Simulation summary

Within HSE06-D3(BJ) on r²SCAN+rVV10 geometries, a parallel bilayer of GaSe-type InS on ZrSe2 sliding from AbC AbbA to AbC BccB stacking (stacking written from the bottom layer up, anion sites capitalized, lattice mismatch fully accommodated by strain) (remark: not checked against measurements) is found to have a change in the electrostatic potential offset (upper vacuum plateau minus lower) of -29.1 mV and a switchable vertical polarization in 2D (half the absolute difference in areal dipole density between the two states) of 0.129 pC/m.
An O atom (bonded to 1 Ga and 2 Zn; to 2 Ga and 2 Zn without the defect; 2.13 Å from the defect) at an O vacancy (charge 0; the missing O was bonded to 2 Ga and 2 Zn; nearest metals Zn at 2.1 Å, Ga at 2.2 Å, Ga at 2.2 Å, Zn at 2.3 Å and Ga at 3.5 Å) in amorphous Ga-Zn-O with Ga:Zn = 2:1 was studied in r2SCAN meta-GGA (remark: not checked against measurements; a learned potential made the glass; with the core hole its sign may differ), where its O 1s binding energy shift without final-state effects, relative to the O average in the defect-free film equals -0.18 eV and its initial-state contribution to the O 1s binding energy shift, referenced to the same atom with no defect present equals 0.40 eV.